Crystal	Space group	Case	Functional	Remark	Result
SrWO4	C2/c	Lu substituting for Sr, 1 in 4	r2SCAN meta-GGA	doubtful: differences from other cells or methods may come from unequal k-meshes, smearings or other settings	largest atomic spin magnetic moment 0.370 Bohr magnetons
Ta-Rh-Co-Al compound TaRh₃Co₃Al	Amm2, No. 38	-	DFT (PBEsol)	-	calculated energy band gap 0.00 eV
Ti₂Ni₉Sb (titanium nickel antimonide)	P4/mmm, No. 123	Pb dopant on a Sb site, on 1 of 4 sublattice sites	DFT-LDA	doubtful: it includes the strain energy of another functional's geometry	ΔE_sub 0.87 eV
InTe (indium monotelluride)	R3̄m, No. 166	sheet, 3-layer-thick film	HSE06+D3	-	mean NN distance 2.813 Å; thickness d from the bottommost to the topmost atom 23.52 Å; average layer spacing d_avg 9.013 Å
Mg-Y-Sc compound Mg₁₄YSc	P4/mmm, No. 123	In dopant on a Mg site (next to 8 Mg), 7.14% In substitution	r2SCAN meta-GGA	-	density of electronic states g(E) within roughly 0.4 eV on either side of the Fermi level 0.474 states/eV per atom
ScAgHfS₄ (scandium silver hafnium sulfide)	Imma, No. 74	-	SCAN	doubtful: it includes the strain energy of another functional's geometry	enthalpy of formation -1.62 eV per atom
ScAlCl6	R3	-	HSE03	doubtful: it includes the strain energy of another functional's geometry	mixing energy relative to ScCl₃ and AlCl₃ in the R3̄ structure 10.37 meV/atom
Sr2HgP2	Cmc21	Te substituting for P (8-fold site), 1 in 12	PET-OMat-S+D3(BJ) (machine-learned potential)	-	ΔE_sub -0.61 eV
Mg₂Cd₄Zn₂PTe₇	R3m, No. 160	middle dopant pair	r2SCAN meta-GGA	doubtful: the reference from which the result counts may be unsound	pair binding energy (negative = bound) -0.214 eV
Hf₅ZrO₆ (hafnium zirconium oxide)	P6̄, No. 174	-	MACE-MPA-0 (machine-learned potential)	-	bulk modulus B 168 GPa
Cs₂CuMnI₃Cl₃	Fmm2, No. 42	-	HSE06 hybrid DFT	-	largest atomic spin magnetic moment 4.401 Bohr magnetons
1T-titanium ditelluride	-	Cl dopant on a Te site, on 1 of 18 sublattice sites	HSE06+D3(BJ)	doubtful: it includes the strain energy of another functional's geometry	ΔE_sub -0.78 eV
Sc-Zr-Zn compound ScZr₅Zn₄	P4/mmm, No. 123	(110) slab, film thickness 6.9 Å	r2SCAN meta-GGA	-	mean NN distance 2.842 Å; film thickness measured between the outermost atomic centers 4.861 Å; separation of the closest pair of atoms 2.689 Å
Nb₂CuCS₂	P3m1, No. 156	-	DFT (PBEsol)	-	cell length a 3.317 Å; lattice parameter c 8.982 Å; volumetric mass density 6.316 g cm⁻³; mean NN distance 2.210 Å; separation of the closest pair of atoms 2.168 Å
La-Ir-Sn compound LaIr₆Sn₄	P6̄m2, No. 187	neutral vacant Sn site (6-fold site), relative to the pure elements, supercell of 33 atoms	PET-OMAD-S (machine-learned potential)	-	formation energy E_f 2.99 eV
AgAu₂InSb₂ (silver gold indium antimonide)	P4̄m2, No. 115	Li dopant on an Ag site, on 1 of 4 sublattice sites	HSE06 hybrid DFT	-	ΔE_sub -1.47 eV
Pt-Ni-Al compound Pt₂Ni₃Al₅	P4/mmm, No. 123	(101) slab, film thickness 5.8 Å	r2SCAN meta-GGA	doubtful	density of electronic states g(E) within roughly 0.2 eV on either side of the Fermi level 0.521 states/eV per atom
Ir-Zn-Al-Ga compound Ir₆Zn₃Al₂Ga	Cmmm, No. 65	-	r2SCAN meta-GGA	-	bulk modulus B 242 GPa
T2-Ta₅B₂Si	-	neutral Si on the B site, supercell of 32 atoms	SCAN+rVV10	-	density of electronic states g(E) within roughly 0.4 eV on either side of the Fermi level 0.291 states/eV per atom
thortveitite-type manganese pyrophosphate	-	-	DFT (PBEsol)	not the ground state	largest atomic spin magnetic moment 4.302 Bohr magnetons
Nb4WMo	P2/m	-	MACE-MPA-0 (machine-learned potential)	-	atomic volume 17.3 A^3/atom
W₂AlGe₃ (tungsten aluminum germanide)	Amm2, No. 38	-	r²SCAN+SOC	-	density of electronic states g(E) within roughly 0.4 eV on either side of the Fermi level 0.312 states/eV per atom; mixing energy relative to WGe₂ and WAl₂ in the I4/mmm structure -74.19 meV/atom
K₂B₂S₇	P1̄, No. 2	Ba dopant on a K site, on 1 of 8 sublattice sites	r2SCAN meta-GGA	-	net spin magnetisation per cell 1 Bohr magnetons; largest atomic spin magnetic moment 0.241 Bohr magnetons
Ti-V compound TiV₃	Cmcm, No. 63	-	HSE06 hybrid DFT	doubtful: it includes the strain energy of another functional's geometry	enthalpy of formation 0.07 eV per atom
ZrTe (zirconium monotelluride)	P6̄m2, No. 187	S dopant on a Te site, on 1 of 18 sublattice sites	rMS-RPBEl	doubtful: it includes the strain energy of another functional's geometry	ΔE_sub -0.55 eV
NaNiO₂ (sodium nickel oxide)	P2₁/c, No. 14	(010) slab, film thickness 13.5 Å	DFT (PBEsol)	-	E_vac − E_VBM 3.72 eV
Pt-Ag-Cu compound PtAgCu₂	P4/mmm, No. 123	(110) slab, film thickness 3.9 Å	HISS	doubtful	density of electronic states g(E) within roughly 0.2 eV on either side of the Fermi level 0.271 states/eV per atom
inverse Heusler Fe₂CoAl	-	Ge dopant on an Al site, on 1 of 8 sublattice sites	r2SCAN meta-GGA	doubtful	ΔE_sub 0.43 eV
V-W compound VW	P4/nmm, No. 129	(100) slab, film thickness 9.2 Å	PBEsol+DMFT	-	calculated energy band gap 0.00 eV
CdZn₄S₄Se(100) slab	I4̄m2, No. 119	film thickness 5.8 Å	HSE06 hybrid DFT	-	electron affinity (EA) 3.43 eV
CaCu₂O₃ (calcium copper oxide)	Pmmn, No. 59	K dopant on a Ca site, on 1 of 8 sublattice sites	HSE06 hybrid DFT	doubtful: it includes the strain energy of another functional's geometry	ΔE_sub 3.80 eV
Hf₄Te₅S₃	Cm, No. 8	-	TM	doubtful: it includes the strain energy of another functional's geometry	mixing energy relative to HfS₂ and HfTe₂ in the P3̄m1 structure 23.02 meV/atom